Simulation summary

Crystal & Space group & Case & Theory & Remark & Result \\
\hline
monoclinic C$_4$H$_5$LiO$_6$ (lithium hydrogen tartrate) & #4 & - & r2SCAN+rVV10 & - & electron density of states mass 11 m_e; effective density of conduction states at 300 K 9.3e+20 per cm³; distance to the next conduction band 0.00 eV; hole mass 7.9 m_e; hole density of states mass 13 m_e; effective density of valence states at 300 K 1.1e+21 per cm³ \\
tetragonal La$_4$GeAs$_2$ & #122 & - & r2SCAN+rVV10 & - & permittivity at 633 nm (ε1) 2.7; permittivity at 633 nm (ε2) 8.1 \\
orthorhombic Y$_2$ScRu$_3$ & #65 & - & r²SCAN & - & energy of formation -0.35 eV per atom \\
tetragonal ScFeCo$_2$C & #123 & - & r²SCAN & metallic, and in good metals electrons carry most of the heat & bulk over shear modulus 1.81; longitudinal sound speed 6.52 km/s; transverse sound speed 3.68 km/s; mean sound speed 4.09 km/s; Debye temperature 543 K; minimum lattice thermal conductivity 1.5 W/(m K) \\
triclinic C$_{10}$H$_{10}$N$_2$O$_4$ & #2 & - & r2SCAN+rVV10 & - & distance to the next valence band 0.01 eV \\
tetragonal Pd$_2$CuAu & #123 & - & r²SCAN & - & interband ε2 (0.5 eV) 36; interband ε2 (0.75 eV) 30; interband ε2 (1 eV) 28; interband ε2 (1.25 eV) 25; interband ε2 (1.5 eV) 23; interband ε2 (2 eV) 15 \\
tetragonal BaAu$_2$GaGe & #129 & - & r²SCAN & - & width of hyperbolic range 0.00 eV; mean interband ε2 from 800 to 2500 nm 26 \\
tetragonal Pd$_4$Pt$_4$Ag & #139 & - & r²SCAN & - & colour CIELAB (L*) 88; colour CIELAB (a*) 1; colour CIELAB (b*) 4; colour CIELAB (C*) 4 \\
rhombohedral KAg$_3$VTe$_4$ & #160 & - & r2SCAN+rVV10 & - & energy of formation -0.36 eV per atom \\
CaAl2O(BO3)2 & R32 & - & r²SCAN & - & electron mass (in the ab plane) 0.58 m_e; electron mass (along c) 0.50 m_e \\
monoclinic Na$_2$TbDyTe$_4$ & #10 & - & r2SCAN+rVV10 & - & distance to the next valence band 0.00 eV \\
monoclinic K$_3$CeAc$_2$Se$_6$ & #12 & - & r2SCAN+rVV10 & - & sizes of spin moments (with spin-orbit coupling, Ce) 1.01 μB; net spin moment (with spin-orbit coupling) 0.99 μB per formula unit \\
MgZrNiIr & F-43m & - & r²SCAN & - & states at Fermi level with spin-orbit coupling 0.62 per eV per atom; cohesive energy with spin-orbit coupling 5.14 eV/atom \\
UPtGa & P-62m & - & r²SCAN & - & largest spin moment within a sphere 2.24 μB \\
orthorhombic Pt$_2$TiIn & #59 & - & r²SCAN & - & electrons per atom (filled shells, Pt 5d) 9.0; band centre from the Fermi level (filled shells, Pt 5d) -3.88 eV; electrons per atom (filled shells, Ti 3d) 2.8; band centre from the Fermi level (filled shells, Ti 3d) -2.47 eV; electrons per atom (filled shells, In 5s) 1.2; band centre from the Fermi level (filled shells, In 5s) -7.00 eV \\
rhombohedral Sc(H$_2$PO$_4$)$_3$ (scandium dihydrogen phosphate) & #161 & - & r²SCAN & - & mean Bader basin volume (Sc) 8.2 Å³; mean Bader basin volume (H) 1.7 Å³; mean Bader basin volume (P) 2.9 Å³; mean Bader basin volume (O) 18.0 Å³ \\
Ta2Fe5AlB2 & P4/mbm & - & r²SCAN & - & states at the Fermi level 0.34 per eV per atom \\
monoclinic Ca$_2$NpMoO$_6$ & #14 & - & r2SCAN+U shifted to the HSE06 gap & - & calculated onset above band gap 0.12 eV; onset of direct absorption at 10 per μm 2.05 eV; direct absorption at 589 nm 18 per μm; efficiency of an ideal solar cell 0.5 μm thick by direct absorption 25.2 % \\
Ni3Ir13 & Amm2 & 193Ir Mössbauer spectrum & r²SCAN & - & mean isomer shift against Ir metal 0.19 mm/s \\
AlSiS3 & P-31m & - & r2SCAN+rVV10 shifted to the HSE06 gap & - & refractive index at long wavelengths 2.45; electronic permittivity 6.01; refractive index at 589 nm 2.56; birefringence at long wavelengths 0.297; birefringence at 589 nm 0.351; Abbe number 17 \\
hexagonal Na$_3$Pd$_3$Cd$_2$ & #189 & - & r²SCAN & - & electrons per atom (filled shells, Pd 4d) 9.7; band centre from the Fermi level (filled shells, Pd 4d) -2.32 eV; electrons per atom (filled shells, Cd 4d) 10; band centre from the Fermi level (filled shells, Cd 4d) -8.91 eV \\
trigonal CsRbTeSe & #156 & - & r2SCAN+rVV10 & - & calculated band gap 0.90 eV \\
trigonal IrVI$_6$ & #162 & - & r2SCAN+U+rVV10 shifted to the HSE06 gap & - & refractive index at long wavelengths 2.51; electronic permittivity 6.30; refractive index at 589 nm 2.61; birefringence at long wavelengths 0.245; birefringence at 589 nm 0.157; onset of direct absorption at 1 per μm 1.84 eV \\
tetragonal Cs$_5$P$_5$Se$_{12}$ & #81 & - & r2SCAN+rVV10 & - & electron mass (in the ab plane) 1.2 m_e; electron mass (along c) 0.63 m_e \\
rhombohedral Cs$_2$Ag$_2$CdCl$_6$ & #166 & - & HSE & - & calculated least direct gap 3.25 eV; calculated band gap with spin-orbit coupling 3.18 eV \\
hexagonal ScAuIn & #190 & - & r²SCAN & - & volume 20.4 Å³ per atom \\
rhombohedral SnBiP$_2$ & #166 & - & r²SCAN & - & interband ε2 (3 eV) 12; interband ε2 (5 eV) 2.3 \\
monoclinic Tl$_3$YPu$_2$Te$_6$ & #12 & - & r2SCAN+rVV10 & - & field gradient Vzz (Y) 0.30 ×10²¹ V/m²; field gradient's asymmetry (Y) 0.54 \\
orthorhombic C$_7$H$_{11}$LaN$_{10}$O$_6$ & #24 & - & r2SCAN+rVV10 & - & electron mass (along a) 5.9 m_e \\
orthorhombic Hf$_2$Be$_2$Tl & #65 & - & r²SCAN & - & calculated band gap 0.00 eV \\
KYZnSe3 & Cmcm & - & HSE & - & calculated least direct gap 3.08 eV; calculated band gap with spin-orbit coupling 2.93 eV \\
tetragonal LaMgGeSi & #141 & - & r²SCAN & - & elastic constant (C11) 135 GPa; elastic constant (C12) 38.4 GPa; elastic constant (C13) 34.0 GPa; elastic constant (C33) 170 GPa; elastic constant (C44) 52.9 GPa; elastic constant (C66) 60.5 GPa \\